Calculated properties

tetragonal Fe1 Zr2 in I4/mcm, neutral iron vacancy ($\mathrm{V_{Fe}}$), 24-atom supercell, Fe-rich conditions | DFT-LDA (remark: doubtful: it includes the strain energy of another functional's geometry) | formation enthalpy 1.83 eV
monoclinic Na1 O6 Sc1 Si2 in C2/c, (001) surface plane, 7.7 Å thick film | GGA-PBEsol | ionization potential (IP) 5.61 eV
trigonal ordered InAs$_{0.5}$Sb$_{0.5}$ in P3m1, neutral antimony antisite on the arsenic site ($\mathrm{Sb_{As}}$), cell size N$_{atoms}$ = 36 | GGA-PBEsol | calculated E$_{LUMO}$ − E$_{HOMO}$ 0.000 eV
rhombohedral ordered SnS$_{1.5}$Te$_{0.5}$ in R-3m, chlorine at the tellurium position ($\mathrm{Cl_{Te}}$), substituted fraction x = 1/4 | MACE-MPA-0 (machine-learned potential) | substitutional energy -1.15 eV
cubic Li2 Pt1 Sb1 in F-43m, (110) surface plane, 13.5 Å thick film | GGA-PBEsol | work function 4.08 eV
monoclinic Cd1 S6 Sn5 in Pm, neutral sulfur antisite on the tin site ($\mathrm{S_{Sn}}$) (site 3 of 5), relative to the pure elements, supercell of 24 atoms | PET-OMat-S (machine-learned potential) (remark: doubtful: it includes the strain energy of another functional's geometry) | formation enthalpy 1.81 eV
ScSbSeTe2 in R3m, sheet, 1 layer | GGA-PBE (remark: doubtful: it includes the strain energy of another functional's geometry) | formation energy -0.73 eV atom⁻¹
orthorhombic Sr2Si in Pnma, (010) surface, 7.7 Å film | GGA-PBEsol | electron affinity (EA) 2.13 eV